Calculated properties

Q: What does DFT (r2SCAN) give for Sc₂SnS₄(100) surface (Pnma)?
A: The specific surface energy is 0.3 J/m2.

Q: What does DFT (r2SCAN) give for GaAlO₃(0001) surface (R3c)?
A: The specific surface energy is 1.7 J/m2.

Q: What does r2SCAN+rVV10 give for the (0001) surface of KLiZn2As2 (P-3m1) (remark: may be polar)?
A: The specific surface energy is 0.8 J/m2.

Task: estimate the r2SCAN+U result for MnAlNbO₅(012̄) surface (P1̄).
Answer: specific surface energy 0.9 J/m2